First-principles data

We ran r2SCAN meta-GGA on WZn7 (Fm-3m) and found that its elastic constant C11 is 171 GPa, its elastic constant C12 is 101 GPa and its elastic constant C44 is 79.4 GPa.

We ran r2SCAN+rVV10 on C8H10Cl2MnN4O2 (C2/c) and found that its elastic constant C46 is -1.9 GPa.

When ScTaO4 (Pnc2) is calculated with r2SCAN meta-GGA, the elastic constant C44 is 82.2 GPa, the elastic constant C55 is 68.6 GPa and the elastic constant C66 is 109 GPa.

We ran r2SCAN meta-GGA on ThMn12-type Be12Ti and found that its elastic constant C11 is 370 GPa, its elastic constant C12 is -5.8 GPa, its elastic constant C13 is 31.3 GPa, its elastic constant C33 is 308 GPa, its elastic constant C44 is 138 GPa and its elastic constant C66 is 123 GPa.

We ran r2SCAN meta-GGA on GaMgRhZr (F-43m) and found that its elastic constant C11 is 153 GPa, its elastic constant C12 is 110 GPa and its elastic constant C44 is 60.7 GPa.

We ran r2SCAN+rVV10 on Br10CoPr6 (P-1) and found that its elastic constant C45 is 3.4 GPa, its elastic constant C46 is -0.4 GPa and its elastic constant C56 is -0.6 GPa.

When CoCrO4 (Pnma) is calculated with r2SCAN+U, the elastic constant C44 is 9.1 GPa, the elastic constant C55 is 30.5 GPa and the elastic constant C66 is 19.9 GPa.

When TaNb2W2 (Cmcm) is calculated with r2SCAN meta-GGA, the elastic constant C44 is 85.5 GPa, the elastic constant C55 is 39.6 GPa and the elastic constant C66 is 47.6 GPa.

We ran r2SCAN+rVV10 on Cs2MnSnTe4 (Fddd) and found that its elastic constant C44 is 3.4 GPa, its elastic constant C55 is 5.5 GPa and its elastic constant C66 is 8.4 GPa.

When BrF3RbSb (P-1) is calculated with r2SCAN meta-GGA, the elastic constant C45 is 0.3 GPa, the elastic constant C46 is -1.7 GPa and the elastic constant C56 is 1.0 GPa.

We ran r2SCAN+rVV10 on La2Co2Si (R-3m) (remark: elastically unstable) and found that its elastic constant C11 is 104 GPa, its elastic constant C12 is 47.9 GPa, its elastic constant C13 is 13.2 GPa, its elastic constant C33 is 56.4 GPa, its elastic constant C44 is -3.9 GPa and its elastic constant C14 is 6.8 GPa.

We ran r2SCAN+U+rVV10 on F19MgO5V6 (P1) and found that its elastic constant C45 is 0.1 GPa, its elastic constant C46 is -0.7 GPa and its elastic constant C56 is 0.6 GPa.